- the aqueous cleavage of the Si-C bond of Si(OH)F2-CH2SiH3 (a cluster model of SiC or SiCO) by water (helped by NH3), 3 further explicit waters, etchant at 1 mol/L, associative path: ωB97M-V/C-PCM//B3LYP-D4 (remark: this method missed its lab check) Gibbs free energy of the reactant complex relative to the separated reactants at 25 °C 2.0 kJ/mol, ΔG‡(TS1) vs. separated reactants (Si–O formation + H transfer, 25 °C) 44.6 kJ/mol, Gibbs free energy change for forming the intermediate adduct from the separated reactants at 25 °C -2.5 kJ/mol, Gibbs free energy change ΔG on going from the separated reactants to the second TS (Si–C scission and hydrogen transfer) at 25 °C 133.0 kJ/mol, product-complex free energy at 25 °C, referenced to the free reactants -90.3 kJ/mol
- scission of the Si-N bond of Si(NH₂)(OH)₂-NHSiH₃ (a Si3N4 model cluster) by H₂F₃⁻ in aqueous solution, 3 extra explicit H2O, [etchant] = 1 M, associative pathway: ωB97M-V/C-PCM//B3LYP-D4 (remark: this method missed its lab check) Gibbs free energy of the reactant complex relative to the separated reactants at 25 °C 5.0 kJ/mol, activation free energy from the separated reactants to the first transition state (Si–F bond formation) at 25 °C 23.4 kJ/mol, ΔG of the first intermediate (adduct) vs. separated reactants at 25 °C -32.8 kJ/mol, ΔG of TS2 vs. separated reactants (H transfer, 25 °C) 10.3 kJ/mol, free energy of intermediate 2 (an adduct) with respect to the isolated reactants at 25 °C -20.1 kJ/mol, relative Gibbs energy of TS3 (Si-N scission, 25 °C, separated reactants = 0) 0.6 kJ/mol
- Si-Si bond-cleavage reaction of Si(OH)₃-SiH₂BH₃⁻ with HF₂⁻ in aqueous medium (B-doped Si cluster model), 3 extra explicit H2O, [etchant] = 1 M, associative pathway: ωB97M-V/SMD//B3LYP-D4 (remark: this method missed its lab check; continuum solvation is poor at so high a charge) Gibbs free energy of the reactant complex relative to the separated reactants at 25 °C 14.7 kJ/mol, activation free energy from the separated reactants to the first transition state (Si–F bond formation) at 25 °C 59.5 kJ/mol, Gibbs free energy change for forming the intermediate adduct from the separated reactants at 25 °C 49.4 kJ/mol, G_TS2 − ΣG(isolated reactants) at 25 °C (cleavage of the Si–Si bond and transfer of H) 124.8 kJ/mol, product-complex free energy at 25 °C, referenced to the free reactants -113.3 kJ/mol
- anionic OH⁻ cleavage of the Si–O bond in Si(CH₃)₂–O of the cyclic organosilicate low-k model Si(CH₃)₂O(SiH₂O)₃, aqueous, 3 extra explicit H2O, [etchant] = 1 M, associative pathway: ωB97M-V/SMD//B3LYP-D4 (remark: this method missed its lab check) Gibbs free energy of the reactant complex relative to the separated reactants at 25 °C 34.8 kJ/mol, activation free energy from the separated reactants to the first transition state (Si–O bond formation) at 25 °C 67.1 kJ/mol, Gibbs free energy change for forming the intermediate adduct from the separated reactants at 25 °C 42.6 kJ/mol, ΔG of TS2 vs. separated reactants (Si–O cleavage, 25 °C) 50.4 kJ/mol, product-complex free energy at 25 °C, referenced to the free reactants -6.5 kJ/mol
- the aqueous cleavage of the Si-O bond of Si(OH)3-OGe(OH)3 (a cluster model of SiGe's oxide) by H2F3⁻, 3 further explicit waters, etchant at 1 mol/L, associative path: ωB97M-V/C-PCM//B3LYP-D4 (remark: this method missed its lab check) Gibbs free energy of the reactant complex relative to the separated reactants at 25 °C 1.9 kJ/mol, activation free energy from the separated reactants to the first transition state (Si–F bond formation) at 25 °C 43.4 kJ/mol, ΔG of the first intermediate (adduct) vs. separated reactants at 25 °C 29.8 kJ/mol, free energy of intermediate 2 (an adduct) with respect to the isolated reactants at 25 °C 20.4 kJ/mol, product-complex free energy at 25 °C, referenced to the free reactants -6.4 kJ/mol
- aqueous cleavage of the Ge-Si bond of Ge(OH)-Si at a corner of a ten-atom cage cut from silicon and capped with H, as on a (111) face, with Si elsewhere (a cluster model of SiGe) by OH⁻, 3 extra explicit H2O, [etchant] = 1 M, associative pathway: ωB97M-V/SMD//B3LYP-D4 (remark: this method missed its lab check) Gibbs free energy of the reactant complex relative to the separated reactants at 25 °C 7.1 kJ/mol, activation free energy from the separated reactants to the first transition state (Ge–O bond formation) at 25 °C 61.3 kJ/mol, ΔG of the first intermediate (adduct) vs. separated reactants at 25 °C 56.2 kJ/mol, ΔG(IM2) relative to isolated reactants (bond cleaved, new group on central atom, T = 25 °C) 64.8 kJ/mol, Gibbs free energy of TS3 (H transfer) relative to the separated reactants at 25 °C 97.1 kJ/mol, product-complex free energy at 25 °C, referenced to the free reactants 7.0 kJ/mol
- the aqueous cleavage of the Si-O bond of SiH3-OH by water, 3 further explicit waters, in pure water, associative path: DLPNO-CCSD(T)/CBS//B3LYP-D4 plus ωB97M-V/SMD solvation (remark: this method missed its lab check) Gibbs free energy of the reactant complex relative to the separated reactants at 25 °C 12.5 kJ/mol, Gibbs free energy change for forming the intermediate adduct from the separated reactants at 25 °C 108.4 kJ/mol, product-complex free energy at 25 °C, referenced to the free reactants 12.4 kJ/mol
- bond-cleaving attack of HF, accompanied by HCl, on the Si–N bond of the Si3N4 cluster model Si(NHSiH₃)₂(NH₂)-NHSiH₃ in water, 3 additional explicit water molecules, 1 M preassociated etchant, associative pathway: ωB97M-V/SMD//B3LYP-D4 (remark: this method missed its lab check) Gibbs free energy of the reactant complex relative to the separated reactants at 25 °C -34.2 kJ/mol, ΔG‡(TS1) vs. separated reactants (Si–F formation + H transfer, 25 °C) -15.8 kJ/mol, ΔG of the first intermediate (adduct) vs. separated reactants at 25 °C -52.8 kJ/mol, ΔG of TS2 vs. separated reactants (H transfer, 25 °C) -47.9 kJ/mol, free energy of intermediate 2 (an adduct) with respect to the isolated reactants at 25 °C -85.3 kJ/mol, Gibbs free energy change for forming the third intermediate (adduct) from the isolated reactants at 25 °C -82.2 kJ/mol
- aqueous Ta-O scission with F⁻ as the etching species (TaO(OH)₂-OTaO(OH)₂ cluster for Ta₂O₅), no additional explicit H2O molecules, 1 mol/L etchant, path in which the incoming group first binds to the metal: r2SCAN-D4/SMD//B3LYP-D4 (remark: this method missed its lab check; includes the metal's uptake of water; the metal may hold too few waters; with so few waters the separated reactants lie too high, so the etchant seems too reactive; forms with a further bridge, which can be much lower, were left out) Gibbs free energy of the reactant complex relative to the separated reactants at 25 °C -67.2 kJ/mol, activation free energy from the separated reactants to the first transition state (Ta–F bond formation) at 25 °C -55.5 kJ/mol, ΔG(INT) relative to isolated reactants (bond unbroken, new metal-bound group other than H₂O, T = 25 °C) -128.6 kJ/mol, ΔG of TS2 vs. separated reactants (Ta–O cleavage, 25 °C) -54.1 kJ/mol, product-complex free energy at 25 °C, referenced to the free reactants -58.5 kJ/mol
- the aqueous cleavage of the Si-Si bond of SiH(SiH3)2-SiH3 (a cluster model of silicon) by HF, 1 further explicit water, etchant at 1 mol/L, associative path: r2SCAN-D4/SMD//B3LYP-D4 (remark: this method missed its lab check) Gibbs free energy of the reactant complex relative to the separated reactants at 25 °C 26.4 kJ/mol, ΔG‡(TS1) vs. separated reactants (Si–F formation + H transfer, 25 °C) 155.6 kJ/mol, Gibbs free energy change for forming the intermediate adduct from the separated reactants at 25 °C 146.0 kJ/mol, G_TS2 − ΣG(isolated reactants) at 25 °C (cleavage of the Si–Si bond and transfer of H) 160.4 kJ/mol, product-complex free energy at 25 °C, referenced to the free reactants -30.5 kJ/mol
- the aqueous cleavage of the Si-N bond of Si(NH2)F2-N(SiH3)2 (a cluster model of silicon nitride) by H3PO4 with H3O⁺, 3 further explicit waters, etchant at 1 mol/L, its parts already together, associative path: ωB97M-V/SMD//B3LYP-D4 (remark: this method missed its lab check) Gibbs free energy of the reactant complex relative to the separated reactants at 25 °C 10.7 kJ/mol, ΔG of the first intermediate (adduct) vs. separated reactants at 25 °C -21.3 kJ/mol, ΔG(separated reactants → transition state 2) for forming the Si–O bond at 25 °C -11.0 kJ/mol, free energy of intermediate 2 (an adduct) with respect to the isolated reactants at 25 °C -30.9 kJ/mol, Gibbs free energy of TS3 (H transfer) relative to the separated reactants at 25 °C -1.0 kJ/mol, Gibbs free energy change for forming the third intermediate (adduct) from the isolated reactants at 25 °C -51.6 kJ/mol
- aqueous Si(OH)₂F-OSi(OH)₃ + HF reaction (Si–O cleavage, SiO₂ cluster model), microsolvated with 1 extra H2O, 1 mol·L⁻¹ etchant, associative (via adduct): DLPNO-CCSD(T)/CBS//B3LYP-D4 plus ωB97M-V/SMD solvation (remark: this method missed its lab check) Gibbs free energy of the reactant complex relative to the separated reactants at 25 °C 21.8 kJ/mol, ΔG‡(TS1) vs. separated reactants (Si–F formation + H transfer, 25 °C) 56.2 kJ/mol, ΔG of the first intermediate (adduct) vs. separated reactants at 25 °C 42.9 kJ/mol, free energy of intermediate 2 (an adduct) with respect to the isolated reactants at 25 °C 22.6 kJ/mol, G(TS3, 2 H transfers) − ΣG(isolated reactants) at 25 °C 63.0 kJ/mol, Gibbs free energy change for forming the third intermediate (adduct) from the isolated reactants at 25 °C 38.8 kJ/mol
- wet chemical oxidation of the Ge-Si bond in SiGe (cluster model Ge(SiH₃)(OH)₂-SiH₃) by aqueous H₂SO₅, stepwise oxidation by 1 molar preassociated etchant with 3 added explicit waters: ωB97M-V/C-PCM//B3LYP-D4 (remark: this method missed its lab check) Gibbs free energy of the reactant complex relative to the separated reactants at 25 °C 0.6 kJ/mol
- the aqueous cleavage of the Si-H bond of Si(SiH3)(OH)2-H (a cluster model of silicon) by F⁻ with NH4⁺, 3 further explicit waters, etchant at 1 mol/L, its parts already together, associative path: r2SCAN-D4/SMD//B3LYP-D4 (remark: this method missed its lab check) Gibbs free energy of the reactant complex relative to the separated reactants at 25 °C 4.5 kJ/mol, activation free energy from the separated reactants to the first transition state (Si–F bond formation) at 25 °C 31.5 kJ/mol, Gibbs free energy change for forming the intermediate adduct from the separated reactants at 25 °C 22.2 kJ/mol, Gibbs free energy of TS2 (Si–H bond cleavage with H transfer) relative to the separated reactants at 25 °C 41.5 kJ/mol, product-complex free energy at 25 °C, referenced to the free reactants -75.2 kJ/mol
- aqueous Sc-O scission with F⁻ as the etching species (ScCl₂(H₂O)-OSc(OH)₂(H₂O) cluster for Sc₂O₃), microsolvated by 3 extra waters, 1 mol/L etchant, metal binds the entering ligand first: PBE0-D3(BJ)/SMD//B3LYP-D4 (remark: this method missed its lab check; includes the metal's uptake of water; the metal may hold too few waters; forms with a further bridge, which can be much lower, were left out) Gibbs free energy of the reactant complex relative to the separated reactants at 25 °C -68.4 kJ/mol, activation free energy from the separated reactants to the first transition state (Sc–F bond formation) at 25 °C -27.7 kJ/mol, ΔG(INT) relative to isolated reactants (bond unbroken, new metal-bound group other than H₂O, T = 25 °C) -94.9 kJ/mol, relative Gibbs energy of TS2 (Sc-O cleavage and H transfer, 25 °C, separated reactants = 0) -51.1 kJ/mol, product-complex free energy at 25 °C, referenced to the free reactants -73.6 kJ/mol
- Si-Si bond cleavage in SiH₂(NH₂)-SiH₃ by HF in aqueous solution (Si-rich SiN_x cluster model), 3 extra explicit H2O, [etchant] = 1 M, associative pathway: ωB97M-V/C-PCM//B3LYP-D4 (remark: this method missed its lab check) Gibbs free energy of the reactant complex relative to the separated reactants at 25 °C 19.7 kJ/mol, activation free energy from the separated reactants to the first transition state (Si–F bond formation) at 25 °C 20.9 kJ/mol, ΔG of the first intermediate (adduct) vs. separated reactants at 25 °C -41.7 kJ/mol, free energy of intermediate 2 (an adduct) with respect to the isolated reactants at 25 °C 8.5 kJ/mol, relative free energy of TS3 with respect to the isolated reactants (Si-Si bond scission, at 25 °C) 46.2 kJ/mol, ΔG(INT3) vs. separated reactants (bond broken, new group on the center, 25 °C) 29.7 kJ/mol
- attack of H₂F₃⁻ in water that splits the Si–O bond of the anionic borosilicate glass model cluster [Si(OH)₃–OB(OH)₃]⁻, 3 extra explicit H2O, [etchant] = 1 M, associative pathway: r2SCAN-D4/SMD//B3LYP-D4 (remark: this method missed its lab check; continuum solvation is poor at so high a charge) Gibbs free energy of the reactant complex relative to the separated reactants at 25 °C -16.9 kJ/mol, activation free energy from the separated reactants to the first transition state (Si–F bond formation) at 25 °C 30.6 kJ/mol, ΔG of the first intermediate (adduct) vs. separated reactants at 25 °C 25.2 kJ/mol, ΔG of TS2 vs. separated reactants (H transfer, 25 °C) 20.4 kJ/mol, free energy of intermediate 2 (an adduct) with respect to the isolated reactants at 25 °C 4.1 kJ/mol, relative Gibbs energy of TS3 (Si-O scission, 25 °C, separated reactants = 0) 7.9 kJ/mol
- aqueous reaction of H₂O₂ with Ge(OH)F₂-GeH₃ (a model cluster for germanium) that oxidizes the Ge–Ge bond, 3 extra explicit H2O, [etchant] = 1 M, multistep oxidation pathway: PBE0-D3(BJ)/SMD//B3LYP-D4 (remark: this method missed its lab check) Gibbs free energy of the reactant complex relative to the separated reactants at 25 °C 23.6 kJ/mol, relative Gibbs energy of transition state 1 with respect to the separated reactants, Ge-O bond forming, Ge-Ge bond breaking and 2 H transfers, at 25 °C 68.0 kJ/mol, Gibbs energy of the first intermediate relative to the separated reactants (with the bond broken and nothing in its place, 25 °C) 42.6 kJ/mol, ΔG(separated reactants → intermediate 2) at 25 °C (bond cleavage with no replacement) 37.9 kJ/mol, Gibbs energy of the third transition state relative to the separated reactants (Ge-O forms, O-O breaks and 3 H transfers, 25 °C) 107.1 kJ/mol, product-complex free energy at 25 °C, referenced to the free reactants -332.0 kJ/mol
- aqueous oxidation of the Si-B bond of Si(OH)3-BH3⁻ (a cluster model of boron-doped silicon) by HO2⁻, 3 additional explicit water molecules, 1 M etchant, single-step oxidation: LC-ωPBE-D3(BJ)/SMD//B3LYP-D4 (remark: this method missed its lab check; continuum solvation is poor at so high a charge) Gibbs free energy of the reactant complex relative to the separated reactants at 25 °C 17.8 kJ/mol, TS free energy vs. isolated reactants (Si-O and B-O made, Si-B and O-O broken, with H transfer) at 25 °C 107.8 kJ/mol, product-complex free energy at 25 °C, referenced to the free reactants -475.3 kJ/mol
- wet-etch step in which aqueous HF₂⁻ with NH₄⁺ cleaves the Ge-Ge bond of Ge(GeH₃)₂(OH)-GeH₃ (cluster model of Ge), with 3 extra waters treated explicitly, 1 mol L⁻¹ preassembled etchant, direct pathway involving no adduct: r2SCAN-D4/SMD//B3LYP-D4 (remark: this method missed its lab check) Gibbs free energy of the reactant complex relative to the separated reactants at 25 °C 15.2 kJ/mol, first-step activation free energy measured from the separated reactants (Ge–F formation with Ge–Ge scission and H transfer, 25 °C) 126.1 kJ/mol, Gibbs free energy change from the separated reactants to the bond-cleaved intermediate bearing a new group on the central atom at 25 °C 112.2 kJ/mol, Gibbs free energy of TS2 (2 H transfers) relative to the separated reactants at 25 °C 115.1 kJ/mol, product-complex free energy at 25 °C, referenced to the free reactants 15.8 kJ/mol
- aqueous AlCl₂(H₂O)-OAl(OH)₂(H₂O) + HF reaction (Al–O cleavage, Al₂O₃ cluster model), microsolvated by 3 extra waters, 1 mol/L etchant, metal binds the entering ligand first: ωB97M-V/C-PCM//B3LYP-D4 (remark: this method missed its lab check; includes the metal's uptake of water; the metal may hold too few waters; forms with a further bridge, which can be much lower, were left out) Gibbs free energy of the reactant complex relative to the separated reactants at 25 °C -61.1 kJ/mol, activation free energy from the separated reactants to the first transition state (Al–F bond formation) at 25 °C -7.3 kJ/mol, ΔG(INT) relative to isolated reactants (bond unbroken, new metal-bound group other than H₂O, T = 25 °C) -73.5 kJ/mol, ΔG of TS2 vs. separated reactants (Al–O cleavage, 25 °C) -34.7 kJ/mol, product-complex free energy at 25 °C, referenced to the free reactants -60.9 kJ/mol
- the aqueous cleavage of the Si-Si bond of SiH(OH)-SiH2 in the ring SiH(OH)(SiH2)5 (a cluster model of amorphous silicon) by F⁻, 3 further explicit waters, etchant at 1 mol/L, associative path: PBE0-D3(BJ)/SMD//B3LYP-D4 (remark: this method missed its lab check) Gibbs free energy of the reactant complex relative to the separated reactants at 25 °C 15.0 kJ/mol, activation free energy from the separated reactants to the first transition state (Si–F bond formation) at 25 °C 49.5 kJ/mol, ΔG of the first intermediate (adduct) vs. separated reactants at 25 °C 41.3 kJ/mol, ΔG(IM2) relative to isolated reactants (bond cleaved, new group on central atom, T = 25 °C) 43.6 kJ/mol, Gibbs free energy of TS3 (H transfer) relative to the separated reactants at 25 °C 43.5 kJ/mol, product-complex free energy at 25 °C, referenced to the free reactants -34.7 kJ/mol
- the aqueous cleavage of the Si-O bond of Si(OH)2F-OSi(OH)3 (a cluster model of SiO2) by acid hydrolysis with H3O⁺, 6 further explicit waters, etchant at 1 mol/L, associative path: ωB97M-V/C-PCM//B3LYP-D4 (remark: this method missed its lab check; probably too high, as the hydronium must stay beside the bond) Gibbs free energy of the reactant complex relative to the separated reactants at 25 °C 13.1 kJ/mol, ΔG‡(TS1) vs. separated reactants (Si–O formation + H transfer, 25 °C) 72.0 kJ/mol, ΔG of the first intermediate (adduct) vs. separated reactants at 25 °C 53.3 kJ/mol, ΔG of TS2 vs. separated reactants (H transfer, 25 °C) 63.2 kJ/mol, free energy of intermediate 2 (an adduct) with respect to the isolated reactants at 25 °C 60.2 kJ/mol, relative Gibbs energy of TS3 (Si-O scission, 25 °C, separated reactants = 0) 60.0 kJ/mol
- aqueous cleavage of the Si-B bond of SiH2(OH)-BH3⁻ (a cluster model of boron-doped silicon) by water (helped by NH3), direct reaction in 1 M etchant without forming an adduct, 3 extra explicit solvent waters: LC-ωPBE-D3(BJ)/SMD//B3LYP-D4 (remark: this method missed its lab check) Gibbs free energy of the reactant complex relative to the separated reactants at 25 °C 24.8 kJ/mol, first-TS Gibbs energy measured from the separated reactants, 2 H transfers, 25 °C 141.8 kJ/mol, ΔG (separated reactants → intermediate, bond uncleaved, T = 25 °C) 57.3 kJ/mol, Gibbs energy of the second transition state relative to the separated reactants (Si-O forms, Si-B breaks and 2 H transfers, 25 °C) 72.5 kJ/mol, product-complex free energy at 25 °C, referenced to the free reactants -66.6 kJ/mol